Simulation summary

Formula, System, Theory, Remark, As Bader charge (ground state) [e], "Bader charge on As in the core-hole state, including the charge of the hole [e]", Bader electrons gained by the adsorbate upon core-hole creation (overestimates the charge transfer)
clean Si(100)-p(2×2) with buckled dimers, "As atom (bonded to 3 H, and to Si of the surface) of intact adsorbed AsH3, coverage 0.85 per nm²", r²SCAN on r²SCAN+rVV10 geometries, "at best metastable, as a reacted form is lower", 0.56, 0.28, 0.47